[r2SCAN] Y8C5 (space group C2/m): states at the Fermi level = 0.13 per eV per atom
[r2SCAN] NiPd9Cu2 (space group P4/mmm): states at the Fermi level = 1.05 per eV per atom
[r2SCAN] Ni₂Pd₆Ag (space group P6̄m2, No. 187): states at the Fermi level = 0.65 per eV per atom
[r2SCAN] CrAs₂F (space group P1̄, No. 2): states at the Fermi level = 0.20 per eV per atom
[r2SCAN] Y₂ScZnC (space group P4/mmm, No. 123): states at the Fermi level = 0.61 per eV per atom
[r2SCAN] YFeC (space group P4₂/mmc, No. 131): states at the Fermi level = 0.42 per eV per atom
[r2SCAN] URuSi (space group Pnma, No. 62): states at the Fermi level = 0.78 per eV per atom
[r2SCAN] MgNbFeIr (space group F4̄3m, No. 216): states at the Fermi level = 0.52 per eV per atom
[r2SCAN] BaSrAg (space group C2/m, No. 12): states at the Fermi level = 0.83 per eV per atom
[r2SCAN] Ba₃MgAg (space group Cmcm, No. 63): states at the Fermi level = 0.85 per eV per atom
[r2SCAN] Sc₄MnZn (space group P1̄, No. 2): states at the Fermi level = 0.90 per eV per atom
[r2SCAN] Ca₃Ge (space group P2₁/m, No. 11): states at the Fermi level = 0.063 per eV per atom